Simulation summary

DD-r2SCAN gives Pt on Si's site next to Te on Si's site in diamond cubic Si (space group Fd-3m) (net spin 1 μB at charge +1 and 0 μB at charge 0) (remark: the spin is unsure) a mass-weighted displacement ΔQ between the charge states (+1/0) of 2.84 amu^½ Å and a largest displacement of an atom between the charge states (+1/0) of 0.14 Å. DD-r2SCAN gives a molybdenum-for-silicon substitution in 3C-carborundum (net spin moment: 1 μB for charge +1, 2 μB for charge 0) a mass-weighted displacement ΔQ between the charge states (+1/0) of 0.59 amu^½ Å and a largest displacement of an atom between the charge states (+1/0) of 0.05 Å.